Computed values

Rh3Ir [Pm-3m] (+3% [001] uniaxial strain) was studied in GAM, where its density of states within about 0.2 eV of the Fermi energy equals 1.527 states/eV per atom, its ⟨v_F⟩ equals 4.278 10⁵ m/s, its ΔE vs. the undeformed cell equals 10.99 meV per atom and its uniaxial stress (+ tensile, − compressive) equals 8.818 GPa. Within r2SCAN, Sn4CGe3 [P-4m2] is found to have a density of states within about 0.2 eV of the Fermi energy of 0.099 states/eV per atom.